Computed values

crystal	space group	case	functional	remark	surface energy [J m⁻²]
GaZnAgPo₃	Cm	(112) facet	r²SCAN+rVV10	-	0.34
In₃Ir₂Li₃	R3m	(011̄2) facet	r²SCAN+rVV10	-	1.15
ScBiCa₂O₆	P2₁/c	(113̄) facet	r2SCAN	-	1.30
GaSi₃C₃N	Pm	(010) facet	r2SCAN	may be polar	2.82
BiTi8O7	Cmmm	(010) surface	r2SCAN	-	0.86
SrLa2WO7	P21/c	(100) surface	r2SCAN	-	0.84
Cr₃K₂Te₆	C2/m	(001) facet	r²SCAN+rVV10	-	0.36
TlZr₃O	Cmcm	(001) facet	r2SCAN	-	1.56
Ir₂Ni	Immm	(110) facet, spin-unpolarized	r2SCAN	-	2.32
InAs₂Te	P4/mmm	(111) facet	r²SCAN+rVV10	perhaps lowered by a distortion	0.20
Os₂NiSr₃O₉	P3̄m1	(011̄2) facet	r2SCAN	may be polar	1.35
SrLa2Te4	I-42d	(213) surface	r²SCAN+rVV10	-	0.68
SnCu₂Tl₂Te₄	Ibam	(100) facet	r²SCAN+rVV10	-	0.33
Hf₃GeC₂	P6₃/mmc	(101̄1) facet	r2SCAN	-	2.23
BaCs₄I₅	R3̄m	(101̄7) facet	r2SCAN	-	0.12
ordered NiSn₀.₂₅Ge₀.₇₅	Imm2	(011) facet, spin-unpolarized	r2SCAN	-	1.12
SnZnCu₂Te₂Se₂	P1	(101) facet	r2SCAN	-	0.37
CdBa	Cmcm	(101) facet	r²SCAN+rVV10	-	0.55
AlMnRu₂	Fm3̄m	(331) facet	r2SCAN	-	2.96
SmKB₁₂	Fm3̄m	(311) facet	PBEsol	-	2.47
Cs2Au4Cd5	Fmmm	(111) surface	r2SCAN	-	0.38
SrN₂O₆	Pa3̄	(110) facet	r2SCAN	-	0.31
Zr₂Hf	P6/mmm	(0001) facet	r2SCAN	-	2.10
Zr₃SiC	Cmcm	(001) facet	r2SCAN	-	2.19